Simulation summary

formula; symmetry; system; method; remark; result
gaseous Mo(CH2CHCHCH2)2(SiH2Cl)Cl; -; -; ωB97X-D3(BJ); -; dipole moment 4.85 D
tetragonal rutile SnO₂; -; Cr on the Sn site, charge +2, spin 1, about C2v symmetry, nucleus: O with 1 Cr at 1.67 Å and 2 Sn at 2.24 Å, 1.67 Å from the atom with the most spin; DD-PBE0 on HSE06 geometries; -; "isotropic ¹⁷O hyperfine coupling a 5.60 MHz; axial ¹⁷O hyperfine coupling b (A∥ = a + 2b) 2.47 MHz; quadrupole coupling eQVzz/h of ¹⁷O -2.55 MHz; net spin on the atom (in its Voronoi cell) -0.098 electrons"
α-quartz SiO₂(101̄0), vicinal silanol density 7.6 nm⁻²; -; "band of the antisymmetric Si-C stretch of CH3 bonded to Si (mixed with the rock of CH3 bonded to Si; one mode per cell) at the reacting site after the step O-H* + SiMe3(NMe2) → O-SiMe3* + HNMe2, 1.3 nm² cell"; r²SCAN+rVV10; "such values missed their lab check in r2SCAN+rVV10; the product may have lower forms; less sure, as it couples to atoms that were held"; "harmonic wavenumber 694 cm-1; harmonic wavenumber with D in place of H 556 cm-1"
wurtzite GaN; P6₃mc, no. 186; O on the N site adjacent to Sc on the Ga site, charge +1, atom: Sc with 3 N at 2.04 to 2.06 Å and 1 O at 2.08 Å, part of the defect; HSE06 ΔSCF on r²SCAN geometries; such values missed their lab check, which had only other elements; core-level Sc 2p binding-energy shift (relative to Sc on Ga's site at charge 0) 0.93 eV
β-Si₃N₄(0001) (6.0 NH₂/nm², 6.0 NH/nm²); -; "Cl atom (in Cl5H5HfN3Si2; bonded to Si; Cl-Si 2.04 Å; one of 4 alike) of the adsorbed product of the step Hf-N-H* + Si2Cl6 → Hf-N-Si(SiCl3)Cl2* + HCl (earlier: HfCl4 binds at N-H and loses Cl as HCl, then NH3 replaces the grafted group's Cl with NH2, releasing HCl (three times); SiCl3 = trichlorosilyl), coverage 0.67 per nm²"; PBEsol ΔSCF on r²SCAN+rVV10 geometries; "not checked against measurements; the product may have lower forms"; core-level Cl 2p3/2 binding-energy shift (relative to Cl bonded to Si in gaseous Si2Cl6) -3.10 eV
H_O in a-InTiO (In:Ti = 5:1); -; charge -1, with H bonded to In at 1.83 Å, In at 2.00 Å, and 2.54 Å from the nearest O; r2SCAN; "a learned potential made the glass; this method's wavenumbers just missed their lab check"; "highest harmonic wavenumber of H 1473 cm-1; Bader charge of H -0.43 e"
monoclinic HfO₂; P2₁/c, no. 14; La on the Hf site adjacent to W on the Hf site, charge 0, spin 1/2, about C1 symmetry, nucleus: O with 1 W at 2.08 Å and 3 Hf at 2.18 to 2.29 Å, 2.08 Å from the atom with the most spin; r²SCAN on HSE06 geometries; -; "quadrupole coupling eQVzz/h of ¹⁷O -2.24 MHz; net spin on the atom (in its Voronoi cell) 0.032 electrons"
splitting of adsorbed HfF₂ into adsorbed HfF and one fluorine adatom on the silicon-terminated (210) face of HfSi (axis lengths b < c < a); -; -; harmonic transition-state theory on r²SCAN+rVV10//rev-vdW-DF2; "the same calculation in rev-vdW-DF2 missed its lab check on barriers; the barrier may be too low, as DFT didn't follow the whole path"; "log10 of the forward rate constant in s⁻¹ (200 °C) -5.8; log10 of the forward rate constant in s⁻¹ (300 °C) -2.4; log10 of the forward rate constant in s⁻¹ (400 °C) 0.0; log10 of the backward rate constant in s⁻¹ (300 °C, per site at unit coverages) 6.4"